Calculated properties

Crystal, Symmetry, Case, Theory, Remark, Result
a single S adatom on monolayer 1T-HfS2, -, -, transition-state theory on PBEsol with r²SCAN+rVV10's prefactor, the same calculation in r2SCAN+rVV10 missed its lab check on barriers, "surface-diffusion hop rate per path, lowest-barrier direction, 25 °C 14000 s⁻¹; surface-diffusion hop rate per path, lowest-barrier direction, 100 °C 840000 s⁻¹; surface-diffusion hop rate per path, lowest-barrier direction, 250 °C 9.2e+07 s⁻¹; surface-diffusion hop rate per path, lowest-barrier direction, 400 °C 1.3e+09 s⁻¹"
reaction HI* → H* + I* on Si-terminated NiSi2(111) precovered with 6.9 I per nm², -, in-plane cell area 1.15 nm², r²SCAN+rVV10//rev-vdW-DF2, the same calculation in rev-vdW-DF2 missed its lab check on clean surfaces' barriers, "reverse barrier height, E_b,rev, from products at infinite separation on the surface 1.59 eV"
orthorhombic tantalum(V) nitride, -, "vanadium substituting for Ta, 8f position, CN = 6 (N), average neighbour distance 2.09 Å", HSE06, -, distance between V and its nearest neighbor N in the +4 charge state 1.79 angstrom; magnitude of the V displacement from its lattice site for defect charge +4 0.37 angstrom; distance between V and its nearest neighbor N in the 0 charge state 1.72 angstrom; magnitude of the V displacement from its lattice site for defect charge 0 0.18 angstrom; distance between V and its nearest neighbor N in the -1 charge state 1.86 angstrom; magnitude of the V displacement from its lattice site for defect charge -1 0.13 angstrom
amorphous In-Ga-Zn oxide (In:Ga:Zn = 1:3:6), -, "Zn atom (with a share of the trapped electrons; neighbours O at 2.01, 2.04 and 2.08 Å; nearest metal Zn at 2.66 Å; 1.73 Å from the defect) at an O vacancy (charge 0; the missing O was bonded to 1 Ga and 3 Zn; nearest metals Zn at 1.7 Å, Zn at 1.7 Å, Zn at 1.9 Å, Ga at 2.1 Å and Ga at 3.3 Å)", r2SCAN, a learned potential made the glass, Δn_s in the atomic sphere relative to the same atom without the defect 0.07
"hydroxylated α-Al2O3(0001), with 15.3 bridging OH per nm²", -, "Al atom (in CH2Al; bonded to C, and to 3 O of the surface) of the adsorbed product of the step O-AlMe2* → O-Al(CH2)* + CH4 (earlier: AlMe3 monomer binds at O-H and loses Me as CH4), coverage 0.73 per nm²", HSE06 ΔSCF on r²SCAN+rVV10 geometries, "its lab check passed, but had no case like this; the product may have lower forms", aluminum 2p3/2 core-electron binding energy shift (ΔCEBE) from the same level in the substrate -0.81 eV
amorphous Al3O3N, -, "reaction Al-O + HBr → Al-Br + H-O of one molecule with one Al-O bond, at one 1.74 Å bond picked for a low transition state, with the attacked Al bonded to 2 O and 2 N, and the leaving O to 3 Al at angles of 90° and 124° to the bond", PBE0-D3(BJ) on r²SCAN+rVV10 geometries, a learned potential made the glass, calculated band gap at Γ of the host cell before the molecule is added 5.35 eV
wurtzite aluminum nitride, -, "Cr substituting for Al, total magnetic moment 4 μB for q = -1 and 5 μB for q = -2", r2SCAN, such values missed their lab check, "ΔE_rel at q = -1, initial geometry q = -2 0.74 eV; Huang–Rhys factor S for relaxation in charge state -1 from the geometry of charge state -2 15; effective vibrational energy ħΩ of the charge -1 state along the -1/-2 configuration coordinate 42 meV; ΔE_rel at q = -2, initial geometry q = -1 0.68 eV; Huang–Rhys factor S for relaxation in charge state -2 from the geometry of charge state -1 14; effective vibrational energy ħΩ of the charge -2 state along the -1/-2 configuration coordinate 39 meV"
"Si–H bond of SiH2(GeH3)–H, a SiGe cluster model, cleaved by acid hydrolysis with H3O⁺ in water", -, "3 more waters included explicitly, 1 mol dm⁻³ etchant, proceeds directly with no adduct", PBE0-D3(BJ)/SMD//B3LYP-D4, "this method missed its lab check; probably too high, as the hydronium must stay beside the bond", Gibbs free energy of association of the separated reactants into the reactant complex at 25 °C 30.2 kJ/mol; free energy barrier measured from the isolated reactants at 25 °C for forming Si–O and breaking Si–H with 3 H transfers 126.0 kJ/mol; Gibbs energy ΔG of the post-reactive complex relative to the reactants at infinite separation (25 °C) -7.2 kJ/mol
R3m phase of InGaZnO4 with silicon impurities occupying 4% of the gallium lattice sites (4.9×10²⁰ per cm³), -, "Ga and Zn ordered into distinct layers, ordered neutral dopants, lattice fixed at undoped-host r2SCAN values, 3m site", r2SCAN, not checked against measurements, average distance from Si to its nearest neighbors 1.755 angstrom; shortest bond length around Si 1.713 angstrom; longest first-neighbour distance around the silicon atom 1.835 angstrom; Si off-center displacement 0.03 angstrom; average first-nearest-neighbor (1NN) distance at the host site prior to substitution 1.932 angstrom
hexagonal La2O3, P-3m1, "Mn on La's site, charge -1, spin 5/2, about C3v symmetry, nucleus: La with 7 O at 2.33 to 2.79 Å, 3.42 Å from the atom with the most spin, mean of 3 alike", HSE06, hardly checked against measurements for such a metal; the isotropic part lacks core polarization, ¹³⁹La Fermi contact hyperfine coupling 1.35 MHz; anisotropic ¹³⁹La hyperfine coupling constant b (A∥ = a + 2b) 0.24 MHz
elementary step MoBr4* → MoBr3* + Br* on Mo3Si(110) (Si termination) with N(CH3)2 pre-adsorbed at 3.7 per nm², -, in-plane cell area 1.35 nm², rev-vdW-DF2, "the layer rearranges into a higher form than its reference, and a lower one may exist; the search may have missed a lower arrangement of the layer", "Mo-Br bond length in the transition state (breaking bond) 3.33 angstrom; abs(ν_imag) at the TS, rigid slab 23 cm⁻¹; Q_ads^TS (Bader, net) -1.23 e; ΔZPE‡ (forward) 0.00 eV"
amorphous In-Ga-Zn-O (In:Ga:Zn = 1:2:1), -, "Ga atom (bonded to 4 O; 2.69 Å from the defect) at an O vacancy (charge +2; the missing O was bonded to 2 Ga and 1 Zn; nearest metals Ga at 2.5 Å, Zn at 2.7 Å, Ga at 2.7 Å, Ga at 2.9 Å and Ga at 3.1 Å)", r2SCAN, "not checked against measurements; a learned potential made the glass; without the cell's charged background, about 0.2 eV higher per unit of positive charge; with the core hole its sign may differ", Ga 1s XPS binding energy shift (initial-state approximation) referenced to the mean of all Ga sites in the defect-free film 0.36 eV; initial-state Ga 1s core-level binding energy shift relative to the same atom in the defect-free structure 0.36 eV
bare InSb(110) surface, -, "reaction As4(g) → As4* (adsorption of a growth species), A = 1.80 nm² per surface cell", r²SCAN+rVV10, not checked against measurements, energy change on adsorption ΔE -0.80 eV
Al2O3 on GaN(0001), -, "O atom (bonded to 1 H at 0.98 Å, 2 Al at 1.97 to 2.08 Å and 1 Ga at 1.98 Å; bonded to the added H; 0.8 Å into the amorphous Al2O3 from the interface at the Ga face (0001) of GaN) at an O vacancy with added 2 H (charge +2; 0.9 Å into the amorphous Al2O3 from the interface at the Ga face (0001) of GaN) in a stack", HSE06 ΔSCF, atoms' shifts narrowly missed their lab check; one small model of the interface; the glass has partly ordered, "E_B(O 1s, with defect) − E_B(O 1s, same atom without defect) 3.43 eV"
single palladium atom on the (0001) face of hafnium, -, -, r²SCAN+rVV10, this method missed its lab check on barriers; the slab's magnetism may be an artefact, adatom migration barrier for hopping in the most favorable direction 0.281 eV
ordered Hf0.5Zr0.5O2, Pc, "N substituting for O complexed with Ta substituting for Hf, polar orthorhombic phase, Hf and Zr in alternate (001) planes, charge -2, on the O site with 2 Hf at 2.13 to 2.25 Å and 2 Zr at 2.13 to 2.26 Å, atom: Ta with 1 N at 1.98 Å and 5 O at 2.06 to 2.23 Å, part of the defect", r²SCAN ΔSCF, "such values missed their lab check, which had only other elements; the frozen core may make Ta's shifts 10 to 20% too large", Ta 4f core-level binding energy shift relative to substitutional Ta on the Hf site in charge state +1 -3.01 eV; Ta 4f initial-state CLS vs. Ta_Hf (q = +1) -2.40 eV; final-state contribution to the Ta 4f core-level shift relative to Ta on the Hf site in charge state +1 -0.61 eV